At the r2SCAN+rVV10 level, Sc6BN7 in C2/m, no. 12 shows an electron effective mass of 0.29 mₑ.

According to PBE, Cd6ZnSTe6 in Cm (+1% biaxial strain in the (100) plane) has an electron effective mass of 0.07 mₑ.

At the PBEsol level, Sn2PbSrO6 in P4/mmm, no. 123 shows an electron effective mass of 0.23 mₑ.

According to LAK, PdHfS4 in P2/m, no. 10 has an electron effective mass of 0.47 mₑ.

At the LDA level, InAl3O6 in Cm (on the lattice of InGa3O6) shows an electron effective mass of 0.33 mₑ.

At the LDA level, bismuth antimonate in Cmmm, no. 65 (+1.6% biaxial strain in the (001) plane) shows an electron effective mass of 0.36 mₑ.

According to LDA, Al2PAs in R3m, no. 160 has an electron effective mass of 0.31 mₑ.

At the PBEsol level, In2Sc3N5 in R-3m, no. 166 (at 4 GPa) shows an electron effective mass of 0.60 mₑ.

At the r2SCAN level, an atomically thin sheet of Sb2Ge3O9 (+1.5% uniaxial strain in its plane, at right angles to a shortest lattice vector, other dimensions held) shows an electron effective mass of 5.19 mₑ.

At the PBEsol level, Al2YLaO6 in P4/mmm, no. 123 (+2.25% shear strain between [110] and [001]) shows an electron effective mass of 0.50 mₑ.

According to PBEsol, Zr2HfCa3O9 in Cmmm, no. 65 has an electron effective mass of 0.53 mₑ.

At the revPBE level, Al4YBN6 in P3m1, no. 156 (at 6 GPa) (remark: doubtful) shows an electron effective mass of 2.13 mₑ.

At the PBE level, a sheet of Hf2ZrSe6 shows an electron effective mass of 0.31 mₑ.

According to PBEsol, ZnMgO2 in Cm, no. 8 (at 6 GPa) has an electron effective mass of 0.27 mₑ.

According to PBE, AlInN2 in P3m1, no. 156 has an electron effective mass of 0.16 mₑ.

At the PBE level, TiGeO4 in P2_1/c, no. 14 shows an electron effective mass of 1.27 mₑ.

At the r2SCAN level, Hf2CaBaO6 in I-42m, no. 121 shows an electron effective mass of 0.97 mₑ.

At the r2SCAN level, delafossite CuTaN2 in R-3m (-1.6% biaxial strain in the (10-10) plane) (remark: doubtful) shows an electron effective mass of 0.34 mₑ.

According to LDA, Ta3N5 in Imm2 (+3% biaxial strain in the (001) plane) has an electron effective mass of 0.40 mₑ.

According to PBEsol, a sheet of HfZrS4 (remark: doubtful) has an electron effective mass of 0.45 mₑ.

At the PBE+D3(BJ) level, AlSb in F-43m (-1.2% biaxial strain in the (111) plane) (remark: doubtful) shows an electron effective mass of 0.37 mₑ. In experiments on unstrained AlSb (zincblende, F-43m), the electron mass is 0.39 m_e (X minimum).

At the LDA level, rhombohedral perovskite lanthanum aluminium oxide (+3% biaxial strain in the (11-20) plane, other dimensions held) shows an electron effective mass of 0.61 mₑ.

At the LDA+U level, AlFeBi2O6 in R-3, no. 148 (-1% biaxial strain in the (0001) plane) shows an electron effective mass of 0.67 mₑ.

According to PBEsol, defect chalcopyrite cadmium indium telluride (+1.6% uniaxial strain along [001], other dimensions held) has an electron effective mass of 0.09 mₑ. As measured, unstrained CdIn2Te4 (I-4) has an electron mass of 0.15 m_e (approximate, nearly independent of composition across the CdIn2Se4-CdIn2Te4 alloys, thermoelectric power).